Computed values

Within DFT-PBEsol, Ga diffusion along the coincidence interface between Rh (111) and the Al-terminated (0001) face of α-Al2O3 (commensurate 3:1 interface supercell, rotated 30°, Al2O3 strained -2.2%/-2.2%) (remark: the same calculation in r2SCAN missed its lab check; an idealized interface; the cell's two interfaces act on each other across the thin layer) is found to have a relative energy of substitutional Ga, referenced to the most stable Ga state there of 0.00 eV and an energy of the Ga_Rh–v_Rh pair above the most favourable Ga configuration there of 0.43 eV.